## orthorhombic O2Si (Pmmn)
DFT-r2SCAN results
me*: 0.63 m_e
observed: O2Si (amorphous): electron mass = 0.5 m_e (film, tunnelling effective mass, thermally grown thin oxide, Fowler-Nordheim tunnelling)

## orthorhombic Fr2S2Te (Cmc21)
r2SCAN+rVV10 results
me*: 0.62 m_e

## Fr2RbSbBr6 (Fm-3m)
r2SCAN+rVV10 results
me*: 0.60 m_e

## orthorhombic K2MnSe2 (Ibam)
r2SCAN+rVV10 results
me*: 0.42 m_e

## monoclinic BrClHg2Se (C2/m)
r2SCAN+rVV10 results
me*: 0.30 m_e

## orthorhombic Ca3PbTe4 (Pmmm)
r2SCAN+rVV10 results
me*: 0.17 m_e

## triclinic C10H9NO6 (P-1)
r2SCAN+rVV10 results
me*: 19.00 m_e

## monoclinic Ba4Fe3Se10 (P21/c)
r2SCAN+rVV10 results
me*: 6.50 m_e

## hexagonal As2Cs2CuK3 (P63/mmc)
r2SCAN+rVV10 results
me*: 0.31 m_e

## monoclinic NaSb2 (C2/m)
r2SCAN+rVV10 results
me*: 0.16 m_e

## In2Se5 (C2/c)
r2SCAN+rVV10 results
me*: 0.42 m_e

## CsZn2ScBr8 (R-3)
r2SCAN+rVV10 results
me*: 3.20 m_e

## CsRb2VO4 (Pmn21)
DFT-r2SCAN results
me*: 0.75 m_e

## orthorhombic CoMoO6Po (P21212)
r2SCAN+U+rVV10 results
me*: 1.60 m_e

## monoclinic As2Cu2O7 (C2/c)
DFT-r2SCAN results
me*: 4.00 m_e

## orthorhombic CuKO4P (Cmce)
DFT-r2SCAN results
me*: 12.00 m_e